With r2SCAN, we obtain for Be(Mg) in MgZnO2 (Pmc21) (ordered alloy) a QTAIM charge of the Be atom with the defect in the 0 charge state of 1.77 e.
Calculations on Be(Al) in YAl3N4 (Cm) (atomically ordered alloy, substitution at the 2a Wyckoff site, 4 neighbouring N atoms, average site–N distance 1.92 Å) with r2SCAN (remark: this charge state isn't settled) yield a QTAIM charge of the Be atom with the defect in the +3 charge state of 1.71 e, a QTAIM charge of the Be atom with the defect in the +2 charge state of 1.71 e, a QTAIM charge of the Be atom with the defect in the 0 charge state of 1.73 e and a QTAIM charge of the Be atom with the defect in the -1 charge state of 1.73 e.